| compound | space group | functional | calculated band gap [eV] |
|---|---|---|---|
| CsNaLiAlO3 | Ama2 | PBE0 | 5.77 |